Within r²SCAN, YTi6Ge4 in R-3m, rhombohedral is found to have a saturation magnetization of 0.37 T and a spin polarisation at the Fermi level of -37 %.